{"compound": "K3CuF7", "space_group": "P4/mbm, #127", "method": "r2SCAN meta-GGA", "resistivity times mean free path along worst axis [×10⁻¹⁶ Ω m²]": 250}
{"compound": "RhCu", "space_group": "Pmmn, #59", "method": "r2SCAN meta-GGA", "resistivity times mean free path along worst axis [×10⁻¹⁶ Ω m²]": 10.6}
{"compound": "Zr4C2SbP", "space_group": "P-6m2", "method": "r2SCAN meta-GGA", "resistivity times mean free path along worst axis [×10⁻¹⁶ Ω m²]": 94.5}
{"compound": "ZrCo2B2", "space_group": "P21/m, #11", "method": "r2SCAN meta-GGA", "resistivity times mean free path along worst axis [×10⁻¹⁶ Ω m²]": 29.1}
{"compound": "La3Mg2Zn", "space_group": "P4/mmm, #123", "method": "r2SCAN meta-GGA", "resistivity times mean free path along worst axis [×10⁻¹⁶ Ω m²]": 23.5}
{"compound": "RuCuSn4", "space_group": "I4/mcm", "method": "r2SCAN meta-GGA", "resistivity times mean free path along worst axis [×10⁻¹⁶ Ω m²]": 21.6}
{"compound": "C16 Zr2Ni", "space_group": "I4/mcm", "method": "r2SCAN meta-GGA", "resistivity times mean free path along worst axis [×10⁻¹⁶ Ω m²]": 17.5}
{"compound": "Ta3Rh", "space_group": "P4/mmm, #123", "method": "r2SCAN meta-GGA", "resistivity times mean free path along worst axis [×10⁻¹⁶ Ω m²]": 12.3}